First-principles data

* Cs$_{6}$B$_{2}$AsP$_{3}$ (No. 1): DFT-PBEsol shear modulus (Hill average) 6.71 GPa, Young's modulus (Hill average) 17.67 GPa, Poisson's ratio (Hill average) 0.316, longitudinal speed of sound in a polycrystal 2.556 km/s, transverse speed of sound in a polycrystal 1.326 km/s
* TaAlCu$_{4}$ (No. 216): PET-OMat-S (machine-learned potential) shear modulus (Hill average) 39.13 GPa, Young's modulus (Hill average) 108.5 GPa, elastic constant C11 183.4 GPa, elastic constant C12 146.0 GPa, elastic constant C44 63.89 GPa, Poisson's ratio (Hill average) 0.386